[PBE] Ba3SrNb2O9 in No. 164, +3% biaxial strain in the (0001) plane: cell parameter a = 6.188 angstrom, unit-cell parameter c = 7.494 angstrom, density = 5.543 g/cm^3, mean nearest-neighbour (NN) spacing = 2.204 angstrom, distance from strontium to the closest atom in its first coordination shell = 2.436 angstrom, maximum distance from Sr to its first-shell neighbors = 2.436 angstrom
[PBEsol] Hf2SSe3, two-dimensional structure, +6% biaxial strain in its plane: ionization potential = 6.09 eV
[EAM (force field)] B2 AlNi in No. 221, +1.5% biaxial strain in the (111) plane: energy relative to the unstrained structure = 5.503 meV atom⁻¹, mean in-plane stress σ_∥ (positive = tensile) = 5.034 GPa
[r2SCAN] vacancy-ordered double perovskite cesium tellurium iodide: E_form = -1.11 eV per atom
[EAM (force field)] Cu7Al in R-3m: volume per atom = 12.2 A^3/atom
[LDA] CrNbS4 in No. 65, -1.5% biaxial strain in the (001) plane: average DOS within approximately ±0.2 eV of the Fermi level = 0.554 states/eV per atom, spin polarisation near the Fermi level = 15.32 %, highest spin magnetic moment among all atomic sites = 2.122 μB
[r2SCAN] H2Mg2SiO5 in Imm2, +1% biaxial strain in the (001) plane: volume per atom = 11.6 A^3/atom
[PBEsol] BaCaMg4As4 in No. 10, -0.8% biaxial strain in the (001) plane (remark: doubtful): mean clamped-ion dielectric constant = 9.399, orientationally averaged refractive index in the long-wavelength limit = 3.066
[SevenNet-0 (machine-learned potential)] anatase titanium dioxide: lowest optical phonon frequency at Γ (imaginary shown as negative) = 80.71 1/cm
[PBE] InGaS2, two-dimensional structure: CBM effective mass = 0.22 m0
[PET-MAD-S 1.6 (machine-learned potential)] Pb4C3Ge in No. 38: bulk modulus = 63 GPa
[PET-MAD-S 1.6 (machine-learned potential)] hexagonal silver oxide, +4.5% biaxial strain in the (0001) plane: energy relative to the unstrained structure = 12.90 meV atom⁻¹, mean in-plane stress σ_∥ (positive = tensile) = 2.928 GPa